Simulation summary

CHCCH* dissociation into CHC* and CH* on Rh(211) by harmonic transition-state theory on r2SCAN+rVV10//rev-vdW-DF2 (remark: the same calculation in rev-vdW-DF2 missed its lab check on barriers; DFT didn't follow the whole path; the slab's lower magnetic state isn't used) => log10 of the forward rate constant in s⁻¹ (200 °C) 7.1, log10 of the forward rate constant in s⁻¹ (300 °C) 8.1, log10 of the forward rate constant in s⁻¹ (400 °C) 8.9, log10 of the backward rate constant in s⁻¹ (300 °C, per site at unit coverages) 0.1
step in which adsorbed CH2CC and adsorbed O react to give adsorbed CHCC and adsorbed OH on Mo(111) by harmonic transition-state theory on rev-vdW-DF2 (remark: this method missed its lab check on barriers) => log10 of the forward rate constant in s⁻¹ (200 °C, per site at unit coverages) 0.8, log10 of the forward rate constant in s⁻¹ (300 °C, per site at unit coverages) 3.0, log10 of the forward rate constant in s⁻¹ (400 °C, per site at unit coverages) 4.5, log10 of the backward rate constant in s⁻¹ (300 °C, per site at unit coverages) 7.5